clean α-Al2O3(0001) surface, surface Al atom (bonded to 3 O, and to Cl of the adsorbate; 0.2 Å above the adsorbate-free surface's top heavy atom) beside intact adsorbed Cl2, coverage = 0.73/nm2 by r²SCAN ΔSCF on r²SCAN+rVV10 geometries (remark: its lab check passed, but had no case like this; at best metastable, as a reacted form is lower) => core-level Al 2p3/2 binding-energy shift (relative to the substrate's own line) 0.22 eV, initial-state part of the Al 2p3/2 shift (relative to the substrate's own line) -0.03 eV, final-state (screening) part of the Al 2p3/2 shift (relative to the substrate's own line) 0.25 eV
Cu2O(100) with a bridging OH density of 5.6 nm⁻², as a model of the native oxide on Cu, reaction O-H* + MoCl5 → O-MoCl4* + HCl at a full inhibitor layer of bis(dimethylamino)dimethylsilane (bound by SiMe2(NMe2)2 + H* → SiC4H12N* + C2H7N; 1.4 per nm²), at a gas pressure of 10 Pa, in a 1.43 nm² simulation cell by transition-state theory on rev-vdW-DF2//r²SCAN+rVV10 (remark: not checked against measurements; an unconfirmed saddle; with estimated vibrations) => Arrhenius activation energy of the reaction from the adsorbed state (400 °C) 0.70 eV, log10 of the rate constant of the reaction from the adsorbed state in s⁻¹ (400 °C) 7.9, log10 of the reverse rate constant in s⁻¹ (400 °C) 6.7, log10 of the reaction probability per collision (400 °C) 0.0
RhSi (P2_13, #198), unsupported Ø 1.07 nm nanowire with [110] axial orientation, made, 46 atoms per unit cell, composition Rh23Si23 by PBEsol on rescaled r²SCAN geometries (remark: not checked against measurements) => excess energy over the bulk crystal (0 K) 0.637 eV/atom, excess energy per nominal surface area (0 K) 2.13 J/m²
the reaction CCHCCHCO* → CHCCHC* + CO* on Ir(111) by r²SCAN+rVV10//rev-vdW-DF2 (remark: not checked against measurements) => reaction energy (each species adsorbed separately) -0.83 eV
bond-breaking step that turns adsorbed Al(C2H5)3F into adsorbed Al(C2H5)3 plus fluorine adatom on Al/Rh-terminated RhAl(110) by harmonic transition-state theory on optB88-vdW//rev-vdW-DF2 (remark: the same calculation in rev-vdW-DF2 missed its lab check on barriers) => log10 of the backward rate constant in s⁻¹ (300 °C, per site at unit coverages) 10.1
dissociative electron attachment to gas-phase NbO(OH)3 yielding O⁻ and Nb(OH)3 by CCSD(T)//ωB97X-D3(BJ) (remark: not checked against measurements; a ground state's spin is unsure) => thermochemical threshold energy at 0 K 6.52 eV
wurtzite Al0.75Sc0.25N with Zr on 6.25% of the cation sites and compensating vacancies on 2.08% of the cation sites, (0001) film at 0% biaxial strain, one quasi-random Al32Sc12Zr3N48 cell by DFT (LDA) (remark: the same calculation in r2SCAN+rVV10 missed its lab check) => electromechanical coupling kt² 24.2 %
interstitial Na atom in the vicinity of the SiO2/Si3N4 interface, 2.9 Å into the amorphous SiO2 from interface 2, bonded to 6 O at charge +1, Fermi level at the VBM of amorphous Si3N4, against bcc Na by DFT-HSE06 (remark: one site in one model; a hybrid's energy for a metal is a doubtful reference; not checked against measurements) => formation energy (charge +1) -3.51 eV
CH3C(CH2)(CH3)N adsorbed on Mo(111) by r²SCAN+rVV10//rev-vdW-DF2 (remark: the same calculation in rev-vdW-DF2 missed its lab check) => formation energy (against CH4(g), NH3(g) and H2(g)) 2.01 eV
oxygen vacancy in amorphous In–Ga–O (In:Ga = 1:2), sample-averaged value by HSE06 (relaxed in HSE06) + transition-state theory with r²SCAN prefactors (remark: a learned potential made the glass; not checked against measurements) => activation energy of the defect's diffusivity (charge +2, 100 to 400 °C) 1.48 eV
gaseous butanal, O atom (bonded to C), free gas-phase molecule by RPBE ΔSCF on r²SCAN+rVV10 geometries => core-level O 1s binding energy (from the vacuum level, calibrated to one measured line) 538.15 eV, core-level O 1s binding-energy shift (relative to O bonded to 2 H in gaseous H2O) -1.75 eV
InGaZnO4 in the amorphous phase, In atom (bonded to 5 O; 3.99 Å from the defect) at an O vacancy (charge 0; the missing O was bonded to 2 In and 1 Zn; nearest metals Zn at 1.7 Å, In at 1.8 Å, In at 2.2 Å, Zn at 2.7 Å and Zn at 3.1 Å) by DFT-r2SCAN (remark: not checked against measurements; a learned potential made the glass; with the core hole its sign may differ) => initial-state In 1s binding-energy shift (relative to its element's mean in the defect-free film) 0.25 eV, initial-state In 1s binding-energy shift (relative to the same atom without the defect) 0.16 eV